Calculated properties

Calculations on La2O [R-3m] with r²SCAN yield a hyperbolic bandwidth of 0.00 eV, a chroma in the L*a*b* color space of 13, a L* value of 78, a CIE a* of 1, a color coordinate b* of 13 and a lowest of the three principal plasma energies of 0.84 eV.
With r²SCAN, we obtain for Chevrel-phase Mo3Te4 a hyperbolic bandwidth of 0.00 eV, a chroma in the L*a*b* color space of 6, a L* value of 68.3, a CIE a* of 4, a color coordinate b* of -4 and a lowest of the three principal plasma energies of 0.65 eV.
Calculations on tetragonal TiZnGa2 [#123] with r²SCAN yield a hyperbolic bandwidth of 0.00 eV, a chroma in the L*a*b* color space of 3, a L* value of 78, a CIE a* of -3, a color coordinate b* of 0.0 and a lowest of the three principal plasma energies of 5.22 eV.
Calculations on La4GeAsTe2 [R-3m] with r²SCAN yield a hyperbolic bandwidth of 0.00 eV, a chroma in the L*a*b* color space of 5, a L* value of 64, a CIE a* of -5, a color coordinate b* of 0.0 and a lowest of the three principal plasma energies of 1.82 eV.
With r²SCAN, we obtain for ErCu2Ga2 [I4/mmm] a hyperbolic bandwidth of 0.00 eV, a chroma in the L*a*b* color space of 24, a L* value of 80, a CIE a* of 6, a color coordinate b* of 23 and a lowest of the three principal plasma energies of 5.99 eV.
Calculations on Hf8C3N2 [R-3m] with r²SCAN yield a hyperbolic bandwidth of 0.00 eV, a chroma in the L*a*b* color space of 10, a L* value of 76.2, a CIE a* of -4, a color coordinate b* of 9 and a lowest of the three principal plasma energies of 3.01 eV.
With r²SCAN, we obtain for L12 ScPt3 [Pm-3m] a hyperbolic bandwidth of 0.00 eV, a chroma in the L*a*b* color space of 3.4, a L* value of 82, a CIE a* of -3, a color coordinate b* of -2 and a lowest of the three principal plasma energies of 4.95 eV.
Calculations on Sc4CoNi2 [R-3m] with r²SCAN yield a hyperbolic bandwidth of 0.00 eV, a chroma in the L*a*b* color space of 2, a L* value of 71, a CIE a* of 2, a color coordinate b* of -1 and a lowest of the three principal plasma energies of 3.29 eV.